Computed values

* SnWO5 (space group Pm): CHGNet 0.3.0 (machine-learned potential) volume 14.2 Å³/atom
* mercurous iodide (HgI) (space group Fm-3m): rSCAN (remark: doubtful: it includes the strain energy of another functional's geometry) energy relative to the I4/mmm structure 213.6 meV/atom
* InCu7O4 (space group P2/m), +3% biaxial strain in (100), no Poisson relaxation: PBE mean in-plane stress, positive in tension 4.358 GPa
* WSnSe4 (space group Pmn2_1): rev-vdW-DF2 energy of formation -0.28 eV/atom
* VSiC2 (space group P6_3mc): PBEsol volume 10.8 Å³/atom
* AlB2N3 (space group R32), under an applied pressure of 2 GPa: rVV10 (remark: doubtful) mean electron mass 0.68 m_e
* ZrCu3O4 (space group P2/m), under an applied pressure of 1.5 GPa: PBEsol density of states within about 0.2 eV of the Fermi level 0.455 states/eV per atom, spin polarisation near the Fermi level -57.13 %, largest spin moment on one atom 0.471 μB
* V3Mn3Sn2 (space group Amm2), -1.6% biaxial strain in the (001) plane: PBEsol density of states within about 0.2 eV of the Fermi level 0.903 states/eV per atom, spin polarisation near the Fermi level 28.01 %, largest spin moment on one atom 1.422 μB, energy relative to the unstrained cell 5.415 meV/atom, mean in-plane stress, positive in tension -3.803 GPa
* ordered Sn0.5Ge0.5 (space group Imm2), biaxial ε∥ = +2.4%, (100) plane: PET-MAD-S 1.6 (machine-learned potential) volume 30.0 Å³/atom
* InBP2 (space group R3m): r²SCAN volume 18.3 Å³/atom
* Ge2Si (space group P3m1), biaxial ε∥ = +4.5%, (0001) plane: PBEsol energy relative to the unstrained cell 45.33 meV/atom, mean in-plane stress, positive in tension 6.725 GPa
* HfW2VO8 (space group P-4m2): HSE06 calculated band gap 0.00 eV